Simulation summary

Within r2SCAN, TiW3P4 (No. 187) is found to have a formation energy per atom of 0.43 eV per atom. Ba2Ge4Te3Se7 (No. 9) was studied in r2SCAN+rVV10, where its formation energy per atom equals -0.76 eV per atom. CsBaP (No. 129) was studied in r2SCAN+rVV10, where its formation energy per atom equals -0.88 eV per atom. Within r2SCAN, Li3Lu6Ag3Mg20S32 (No. 155) is found to have a formation energy per atom of -1.71 eV per atom.